Simulation summary

PBEsol on HSE06 geometries run on ZB gallium monoarsenide, gold on the gallium site, charge +1, spin 3/2, about C3v symmetry, nucleus: As with 3 Ga at 2.45 to 2.46 Å and 1 Au at 2.52 Å, 2.52 Å from the atom with the most spin, mean of 3 alike (remark: the ground state is unsure; not a gapped ground state in this method; the isotropic part lacks core polarization; in a test radical the isotropic part was over 25% off the all-electron value) finished: ⁷⁵As isotropic hfcc = 16.3 MHz, ⁷⁵As anisotropic hyperfine constant b (A∥ = a + 2b) = 17.4 MHz